We ran DFT (PBEsol) on AuAlO2 in R-3m (remark: without LO-TO splitting) and found that its maximum zone-center phonon frequency (no LO-TO splitting) is 705 1/cm.
We ran DFT (PBEsol) on PtNiGeSi in P21/m and found that its closest atom–atom distance is 2.341 Å.
We ran DFT (r2SCAN) on a neutral N interstitial in D022 VAl3 in I4/mmm (36-atom cell) and found that its DOS within ~0.4 eV of E_F is 0.278 states/eV per atom.
We ran PET-OMat-S (machine-learned potential) on C1 Ge1 Si4 in Imm2 and found that its mean atomic volume is 17.3 Å^3/atom.
When a film, in (110) orientation, of indium(III) antimonide (InSb) (about 9 Å thick, with As for the outermost Sb) is calculated with HSE06@PBE, the VBM depth below vacuum is 5.01 eV.
When CoNi6 in C2/m is calculated with MEAM (force field), the polycrystalline shear modulus in the Voigt-Reuss-Hill approximation is 93.09 GPa, the Young's modulus (Voigt–Reuss–Hill average) is 241.1 GPa, the ν (Hill average) is 0.295, the speed of sound (longitudinal, polycrystalline) is 5.994 km s⁻¹, the transverse acoustic velocity v_T in polycrystalline form is 3.233 km s⁻¹ and the Debye temperature from elastic constants is 483.9 K.
We ran AM05 on a film, in (110) orientation, of molybdenum cobalt silicide MoCoSi (about 8 Å thick (on the ordered crystal's own axes)) and found that its VBM depth below vacuum is 4.71 eV.
When S2 Se1 Zn3 in Imm2 is calculated with DFT (PBEsol), the calculated energy gap is 1.70 eV.